formula & system & theory & remark & initial-state Ga 1s binding energy relative to the average for gallium in the defect-free film [eV] & initial-state Ga 1s core-level binding energy shift relative to the same atom in the defect-free structure [eV] \\
\hline
low-density a-InGaZnO$_{4}$ (ρ = 4.75 g/cm³) & Ga atom (bonded to 4 O; 3.50 Å from the defect) at interstitial H (charge -1; as H on metal; nearest metals Zn at 1.7 Å, In at 2.1 Å, Zn at 2.9 Å, In at 2.9 Å and Ga at 3.3 Å) & r2SCAN & not checked against measurements; a learned potential made the glass; usually not the lowest form at this charge; without the cell's charged background, about 0.2 eV higher per unit of positive charge; with the core hole its sign may differ & -0.12 & -0.12 \\